DFT results

- adsorbate-free Ni(111), Zn atom (in C2H5Zn; bonded to C, and to 3 Ni of the surface) of the adsorbed product of the step ZnEt2 → ZnEt* + Et*, θ = 1.20 nm⁻²: r2SCAN ΔSCF on r2SCAN+rVV10 geometries (remark: not checked against measurements; the product may have lower forms) work-function-corrected Zn 2p3/2 core-level shift relative to Zn bonded to 2 C in gaseous ZnEt2 (adsorbate-free surface Φ added) -2.51 eV, initial-state part of the Zn 2p3/2 shift (relative to Zn bonded to 2 C in gaseous ZnEt2, after adding the adsorbate-free surface's work function) 0.62 eV, final-state (screening) part of the Zn 2p3/2 shift (relative to Zn bonded to 2 C in gaseous ZnEt2, after adding the adsorbate-free surface's work function) -3.13 eV
- amorphous In-Zn mixed oxide with a molar In-to-Zn ratio of 2:1, O atom (bonded to 4 In; to 4 In and 1 Zn without the defect; 3.13 Å from the defect) at interstitial H (charge -1; as H on metal; nearest metals In at 1.8 Å, Zn at 2.2 Å, Zn at 2.5 Å, In at 2.7 Å and In at 3.0 Å): HSE06 on r2SCAN geometries (remark: such values missed their lab check; a learned potential made the glass; usually not the lowest form at this charge; includes a lasting rearrangement of the glass; the sign means little, as η is near 1) C_Q (e²qQ/h) of ¹⁷O 1.85 MHz
- baddeleyite-type hafnium dioxide, Si<sub>Hf</sub>–La<sub>Hf</sub> pair, charge 0, spin 1/2, about C1 symmetry, nucleus: O with 1 Si at 1.74 Å, 1 Hf at 2.26 Å and 1 La at 2.60 Å, 2.1 Å from the atom with the most spin: r2SCAN on HSE06 geometries (remark: a lower, rearranged state exists; in a test radical the isotropic part was over 25% off the all-electron value) a<sub>iso</sub>(¹⁷O) -92.6 MHz, ¹⁷O dipolar hyperfine coupling T (A∥ = a<sub>iso</sub> + 2T) -67.8 MHz
- amorphous indium silicon oxide (In:Si = 14:1 in atomic ratio) with interstitial hydrogen, model 5 (152 atoms/cell): r2SCAN + transition-state theory (remark: a learned potential made the glass; the activation energy is too high, to judge by measurements on In-Ga-Zn oxides) activation energy for defect diffusion (charge +1, 100–400 °C) 1.31 eV, log D<sub>0</sub> (base 10, D<sub>0</sub> in cm²/s) from the Arrhenius relation D = D<sub>0</sub> exp(-E<sub>a</sub>/kT), q = +1, 100 to 400 °C -1.8
- (101) ZnF<sub>2</sub>, reaction Zn* + 2 F* + 2 Al(CH3)3(g) → Zn vacancy + Zn(CH3)2(g) + 2 AlF(CH3)2(g) at a top Zn atom (originally bonded to 5 F), in-plane supercell area: 1.32 nm2: RPBE//r2SCAN+rVV10 (remark: r2SCAN+rVV10 missed its lab check on which materials etch) ΔE<sub>rxn</sub> per atom removed (overall reaction) -0.37 eV
- a shorted capacitor of polar (Pca21) HfO2 (001) between W(110) electrodes, 8 cation planes thick, bcc W strained to fit the film, abrupt single-domain model, polarization counted from cubic fluorite, with 1/2 N added for each outermost cation at its top interface, at the bottom electrode: LDA on r2SCAN+rVV10 geometries (remark: the same calculation in r2SCAN+rVV10 missed its lab check; includes any change in the interface's bonding) electron barrier change ΔΦ<sub>n</sub> upon polarization switching (away from the electrode minus toward it) -0.52 eV
- gas-phase dissociative ionization e⁻ + VCpF → VF⁺ + Cp + 2 e⁻: r2SCAN-D4//ωB97X-D3(BJ) (remark: not checked against measurements) minimum energy thermochemically required for the reaction at 0 K 12.09 eV
- trigonal tantalum hemicarbide (Ta<sub>2</sub>C) [P-3m1], nitrogen diffusing interstitially: DFT (r2SCAN) (remark: not checked against measurements) migration barrier for 3D diffusion without ZPE correction 3.96 eV, E<sub>m</sub> (3D diffusion, with ZPE) 3.95 eV